Simulation summary

- YbFr2F4 (I4/mmm): r2SCAN absorption of a small sphere in water (400 to 700 nm) 3.2 μm²/μm³, absorption of a small sphere in water (700 to 1350 nm) 2.6 μm²/μm³